Calculated properties

Task: estimate the r2SCAN result for hexagonal Ta8N9 (P63/mcm).
Answer: bulk modulus 328 GPa

Q: What does r2SCAN give for orthorhombic Cu3Co8V5Ti3Si8 (Pmm2)?
A: The bulk modulus is 204 GPa.

Q: What does PBEsol give for monoclinic GaIr3Ti2 (C2/m)?
A: The bulk modulus is 250 GPa.

Task: estimate the r2SCAN+rVV10 result for trigonal In8Te (P-3m1).
Answer: bulk modulus 41 GPa

Task: estimate the r2SCAN result for trigonal W15Li13N28 (P-3).
Answer: bulk modulus 200 GPa

Q: What does r2SCAN give for monoclinic Ti6Zr2GdBa7O23N (Cm)?
A: The bulk modulus is 120 GPa.

Q: What does r2SCAN give for Cr4Nb9S16 (C2)?
A: The bulk modulus is 100 GPa.

Q: What does r2SCAN+rVV10 give for triclinic WScCsO3F4 (P1)?
A: The bulk modulus is 36 GPa.

Task: estimate the r2SCAN result for rhombohedral Al10Mg3Y6Gd6Si6O48 (R-3).
Answer: bulk modulus 164 GPa

Q: What does r2SCAN+U give for CrTiO3 (P-1)?
A: The bulk modulus is 214 GPa.

Task: estimate the r2SCAN+U result for LiAlCr2V2O8 (C2221).
Answer: bulk modulus 172 GPa

Q: What does r2SCAN give for MgCu (P63/mmc)?
A: The bulk modulus is 80 GPa.

Q: What does r2SCAN give for orthorhombic LuO2H (Pnma)?
A: The bulk modulus is 40 GPa.

Task: estimate the PBEsol result for B2 PtSc.
Answer: bulk modulus 152 GPa

Task: estimate the r2SCAN result for hexagonal Pb3Mg3Sc2 (P63/mcm).
Answer: bulk modulus 50 GPa

Q: What does r2SCAN give for tetragonal Cu2Ag5I8 (P-42m)?
A: The bulk modulus is 23 GPa.

Q: What does r2SCAN give for orthorhombic Ni5Sr10O19 (Immm)?
A: The bulk modulus is 122 GPa.

Q: What does r2SCAN give for WC-type ZrTe?
A: The bulk modulus is 100 GPa.

Q: What does r2SCAN give for rhombohedral Pt2Co (R-3m)?
A: The bulk modulus is 231 GPa.

Task: estimate the r2SCAN result for orthorhombic AlZnPS (Pmc21).
Answer: bulk modulus 82 GPa

Q: What does r2SCAN give for Na5YSb4Te10 (I41/a)?
A: The bulk modulus is 33 GPa.

Task: estimate the r2SCAN result for B4As3P (I-42m).
Answer: bulk modulus 148 GPa

Q: What does r2SCAN give for monoclinic IrSiAsP (P21/c)?
A: The bulk modulus is 159 GPa.

Task: estimate the r2SCAN result for PdIrO4 (P2/m).
Answer: bulk modulus 200 GPa